Calculated properties

harmonic transition-state theory on r²SCAN+rVV10//rev-vdW-DF2 gives the reaction Ru(tmm)* + O* → Ru* + CH2C(CH2)CH2O* on Ru(0001) (tmm: trimethylenemethane) (remark: the same calculation in rev-vdW-DF2 missed its lab check on barriers; the saddle is only one stage's, and another may be higher; a much lower path may exist; DFT didn't follow the whole path) a common logarithm of the rate constant of the forward reaction in s⁻¹ per site, at 200 °C and unit coverages of -12.6, a common logarithm of the rate constant of the forward reaction in s⁻¹ per site, at 300 °C and unit coverages of -8.1, a common logarithm of the rate constant of the forward reaction in s⁻¹ per site, at 400 °C and unit coverages of -4.9 and a log10 of the backward rate constant in site⁻¹ s⁻¹ at 300 °C and unit coverages of 1.6.
harmonic transition-state theory on r²SCAN+rVV10//rev-vdW-DF2 gives the reaction CH2CHCH(CH2)O* → CH2CH(O)CHCH* + H* on Mo(110) (remark: the same calculation in rev-vdW-DF2 missed its lab check on barriers) a log10 k$_{fwd}$ (s⁻¹) at 200 °C of 9.8, a log10 k$_{fwd}$ (s⁻¹) at 300 °C of 10.4, a log10 k$_{fwd}$ (s⁻¹) at 400 °C of 10.8 and a log10 of the backward rate constant in site⁻¹ s⁻¹ at 300 °C and unit coverages of 3.4.